compound  case  theory  remark  result
an isolated pair of neutral He and As atoms  lowest electronic state found, relative to the separate atoms  scalar-relativistic CCSD(T)  not checked against measurements  pair interaction energy at an interatomic distance of 0.07 Å 8023.9 eV; pair interaction energy at an interatomic distance of 0.1 Å 4704.3 eV; pair interaction energy at an interatomic distance of 0.125 Å 3282.6 eV; pair interaction energy at an interatomic distance of 0.15 Å 2391.0 eV; pair interaction energy at an interatomic distance of 0.2 Å 1368.2 eV; pair interaction energy at an interatomic distance of 0.25 Å 842.9 eV
isolated neutral C–Cd diatomic system  ΔE = E_pair − ΣE_atom, lowest electronic state identified  scalar-relativistic LDA  not checked against measurements  pair interaction energy at an interatomic distance of 1.6 Å 0.782 eV; pair interaction energy at an interatomic distance of 1.8 Å -1.100 eV; pair interaction energy at an interatomic distance of 2 Å -1.660 eV
isolated neutral F–Tl diatomic system  ΔE = E_pair − ΣE_atom, lowest electronic state identified  scalar-relativistic LDA  not checked against measurements  pair interaction energy at an interatomic distance of 0.25 Å 7046.9 eV; pair interaction energy at an interatomic distance of 0.3 Å 4534.7 eV; pair interaction energy at an interatomic distance of 0.35 Å 3053.6 eV; pair interaction energy at an interatomic distance of 0.4 Å 2139.0 eV; pair interaction energy at an interatomic distance of 0.45 Å 1538.9 eV; pair interaction energy at an interatomic distance of 0.5 Å 1125.3 eV
isolated neutral Mg–Bi diatomic system  ΔE = E_pair − ΣE_atom, lowest electronic state identified  scalar-relativistic r²SCAN  not checked against measurements  pair interaction energy at an interatomic distance of 0.6 Å 851.0 eV; pair interaction energy at an interatomic distance of 0.7 Å 515.1 eV; pair interaction energy at an interatomic distance of 0.8 Å 325.6 eV; pair interaction energy at an interatomic distance of 0.9 Å 206.6 eV
isolated neutral Ni–Br diatomic system  ΔE = E_pair − ΣE_atom, lowest electronic state identified  scalar-relativistic MP2  not checked against measurements  pair interaction energy at an interatomic distance of 1.5 Å 5.780 eV; pair interaction energy at an interatomic distance of 1.6 Å 1.887 eV; pair interaction energy at an interatomic distance of 1.8 Å -2.151 eV; pair interaction energy at an interatomic distance of 2 Å -3.436 eV
isolated neutral I–Hf diatomic system  ΔE = E_pair − ΣE_atom, lowest electronic state identified  scalar-relativistic Hartree-Fock  not checked against measurements; lacks spin-orbit coupling, which matters here  pair interaction energy at an interatomic distance of 1.1 Å 203.2 eV; pair interaction energy at an interatomic distance of 1.2 Å 137.4 eV; pair interaction energy at an interatomic distance of 1.3 Å 93.98 eV; pair interaction energy at an interatomic distance of 1.4 Å 64.82 eV; pair interaction energy at an interatomic distance of 1.5 Å 44.75 eV; pair interaction energy at an interatomic distance of 1.6 Å 30.77 eV
an isolated pair of neutral Ne and Co atoms  lowest electronic state found, relative to the separate atoms  scalar-relativistic ωB97M-V  not checked against measurements  pair interaction energy at an interatomic distance of 0.15 Å 9278.4 eV; pair interaction energy at an interatomic distance of 0.2 Å 5266.5 eV; pair interaction energy at an interatomic distance of 0.25 Å 3296.8 eV; pair interaction energy at an interatomic distance of 0.3 Å 2224.5 eV; pair interaction energy at an interatomic distance of 0.35 Å 1526.1 eV; pair interaction energy at an interatomic distance of 0.4 Å 1044.8 eV
isolated neutral Tl–Tl diatomic system  ΔE = E_pair − ΣE_atom, lowest electronic state identified  scalar-relativistic MP2  not checked against measurements; lacks spin-orbit coupling, which matters here  pair interaction energy at an interatomic distance of 1.2 Å 177.2 eV; pair interaction energy at an interatomic distance of 1.3 Å 116.4 eV; pair interaction energy at an interatomic distance of 1.4 Å 75.66 eV; pair interaction energy at an interatomic distance of 1.5 Å 49.03 eV; pair interaction energy at an interatomic distance of 1.6 Å 31.64 eV; pair interaction energy at an interatomic distance of 1.8 Å 12.76 eV